* alpha-cristobalite SiO<sub>2</sub> (101) surface carrying 4.9 × 10¹⁴ single silanols/cm², band of the torsion of OH bonded to Si (mixed with the bend of OH bonded to Hf; the lower in wavenumber of 2 such; one mode per cell) at the reacting site before the step O-Hf(C5H5)(OH)2* + H2O → O-Hf(OH)3* + CpH (earlier: HfCp(NMe2)3 binds at O-H and loses NMe2 as HNMe2, then H2O replaces the grafted group's NMe2 with OH, releasing HNMe2 (twice)), 1.6 nm² cell: r2SCAN+rVV10 (remark: not checked against measurements; less sure, as it couples to atoms that were held) IR band intensity per simulation cell (electric field along the surface normal) 15 km/mol